Simulation summary

1. corundum (alumina), substitutional gallium on the aluminum site complexed with substitutional calcium on the aluminum site, in the q = -1 charge state: r²SCAN mean QTAIM charge q(Al) of 2 atoms 3.6 Å from the centre of the defect 2.52 e, Bader charge on a single O atom at 4.9 Å from the defect centre -1.68 e